When PbSnSe2Te [R3m] is calculated with rVV10, the density of states within about 0.2 eV of the Fermi level is 0.387 states/eV per atom.
We ran PBE+D3(BJ) on MgCdZn3O5 [Cm] and found that its formation energy is -1.54 eV per atom.